Simulation summary

crystal  symmetry  functional  G0W0 correction to the HSE06 band gap [eV]
Ca5Al2Sb6  Pbam, #55  derived from G0W0 from HSE06  0.28